* GaAlNP [P3m1], (11-20) surface, 3.5 Å film: DFT-LDA mean distance to the nearest neighbour 1.964 Å, distance between the film's outermost nuclei 2.747 Å, shortest distance between two atoms 1.766 Å
* rubidium fluoride (RbF), (001)-oriented film, about 11 Å thick, with silver in place of the outermost rubidium: DFT-LDA mean distance to the nearest neighbour 2.400 Å, height between the outermost atoms 7.765 Å, distance from a replaced site to the nearest atom of the rest of the film 2.275 Å